Simulation summary

Ge8Se3Te5 (space group Cm), +3% (001) biaxial strain by r2SCAN meta-GGA → energy relative to the unstrained cell 6.968 meV/atom, mean in-plane stress, positive in tension 1.427 GPa
Ni4TiSiO8 (space group F-43m), +1.6% uniaxial strain along [001] by rigid-ion Morse (force field) → energy relative to the unstrained cell 1.369 meV/atom, uniaxial stress, positive in tension 2.685 GPa
Cd2ZnMgO4 (space group Cmc21), -3.6% (010) biaxial strain by GGA-PBEsol → energy relative to the unstrained cell 13.24 meV/atom, mean in-plane stress, positive in tension -3.993 GPa
Sc3In5N8 (space group Cmm2), -1.5% (010) biaxial strain by GGA-PBEsol → energy relative to the unstrained cell 4.949 meV/atom, mean in-plane stress, positive in tension -3.367 GPa